Computed values

BiAg₄ [C2/m] was studied in r2SCAN, where its mean atomic volume equals 19.9 A^3/atom.